Calculated properties

| compound | space group | experiment | theory | remark | E_form [eV atom⁻¹] |
|---|---|---|---|---|---|
| monoclinic C10H8BrN3O2 | P21/m | - | LDA | doubtful: it includes the strain energy of another functional's geometry | -0.14 |
| rhombohedral Sc4Ir3 | R-3m | - | AM05 | doubtful: it includes the strain energy of another functional's geometry | -0.83 |
| trigonal Nb10Pb7 | P-31m | - | PBEsol | - | 0.26 |
| trigonal W2MoS5Te | P3m1 | - | LDA | doubtful: it includes the strain energy of another functional's geometry | -0.84 |
| AuAlSTe | I212121 | - | WC | doubtful: it includes the strain energy of another functional's geometry | -0.35 |
| orthorhombic VW3Se8 | Pmm2 | - | optPBE-vdW | - | -0.56 |
| rhombohedral Pb3SnSe4 | R-3m | - | mBEEF | doubtful: it includes the strain energy of another functional's geometry | -0.48 |
| orthorhombic CaCd | Pnma | - | HSE06 | - | -0.30 |
| Zr2Si | Pnma | Zr2Si (I4/mcm): formation enthalpy = -210 kJ/mol (298 K) | PBEsol | - | -0.73 |
| SnSe2 | R-3m | SnSe2 (P-3m1): formation enthalpy = -124.7 kJ/mol (298 K) | RPA@r²SCAN | - | -0.43 |
| rhombohedral MnTiF6 (manganese hexafluorotitanate) | R-3 | - | PBEsol | - | -3.03 |
| rhombohedral SnSi5 | R32 | - | GAM | - | 0.13 |
| Ge6SnTe8 | R-3 | - | SCAN+rVV10 | doubtful: it includes the strain energy of another functional's geometry | 0.02 |
| monoclinic C18H16S2 | P21/c | - | HSE06+D3(BJ) | doubtful: it includes the strain energy of another functional's geometry | -0.06 |
| Sr3Cd2SnGe | Imm2 | - | PET-OMat-S (machine-learned potential) | - | -0.47 |
| CoCu6 | C2/m | - | HSE06 | doubtful: it includes the strain energy of another functional's geometry | 0.05 |
| NbTaTi2O8 | C222 | - | LAK | doubtful: it includes the strain energy of another functional's geometry | -3.11 |
| Ni3Te4 | R-3m | - | rev-vdW-DF2 | - | -0.19 |
| C20H10N4Se2 | P-1 | - | rVV10 | - | 0.04 |
| cubic Cs3ReH6 | Fm-3m | - | LDA | doubtful: it includes the strain energy of another functional's geometry | -0.25 |
| monoclinic Pb3Mg2S5 | C2/m | - | N12 | doubtful: it includes the strain energy of another functional's geometry | -0.69 |
| Ir2NbGe2 | I4/mmm | - | PET-OMat-S (machine-learned potential) | - | -0.07 |
| trigonal NbMoInC | P-3m1 | - | r2SCAN | - | -0.30 |
| Ti5Co4Ag | P4/mmm | - | PBEsol | - | -0.32 |